| crystal | space group | theory | remark | result |
|---|---|---|---|---|
| AlZnSr₄ | P4/mmm, no. 123 | HSE06 | doubtful: it includes the strain energy of another functional's geometry | heat of formation -0.1 eV per atom |
| ordered In₀.₅Ga₀.₂₅Al₀.₂₅As | P3m1, no. 156 | PET-OMat-S (machine-learned potential) | - | V/N 27 Å³ per atom |
| ZnAg₅ | P6̄m2, no. 187 | HSE06 | - | heat of formation 0.0 eV per atom |
| AlSc₂LaN₄ | R3m, no. 160 | r2SCAN | doubtful: the gap is so narrow that the bands may be crossed or inverted | calculated direct gap Eg,dir 0.972 eV |
| HfGd₃O | P4̄m2, no. 115 | HSE12s | - | magnetic moment per atom 0.0 μB/atom |
| Al₂AuPt₂Ru | P4̄m2, no. 115 | HSE06 | - | heat of formation -0.3 eV per atom |
| In₂Bi₃AgAu₂ | C222, no. 21 | PBEsol | - | min. optical phonon freq. at Γ (imag. as negative) -28.38 cm⁻¹ |
| ZrMn2B4 | Imm2 | PBEsol+DMFT | - | maximum long-time d-shell magnetic moment in the paramagnetic phase 2.092 μ_B; max. instantaneous d moment 2.667 μ_B |
| ZnBa₂AsSb | P2₁/m, no. 11 | r2SCAN | - | direction-averaged hole mass mh (harmonic mean) 0.216 m_e |
| CuAgPd | P3m1, no. 156 | r2SCAN+D3(BJ) | - | DOS within ~0.2 eV of EF 0.368 states/eV per atom; average Fermi velocity 7.971 10⁵ m/s; ħω_p (directional average) 6.828 eV; intraband plasma energy for polarisation parallel to the basal plane 7.020 eV; unscreened plasma frequency along c 6.426 eV; direction-averaged ρλ 9.252 10⁻¹⁶ Ω m² |
| ordered NaRbS₀.₅Se₀.₅ | P4mm, no. 99 | PBEsol | - | V/N 32 Å³ per atom |
| TlRuBa₂O₆ | Fm3̄m, no. 225 | rSCAN | not the ground state; doubtful: the gap is so narrow that the bands may be inverted | electron effective mass m* 0.23 m_e |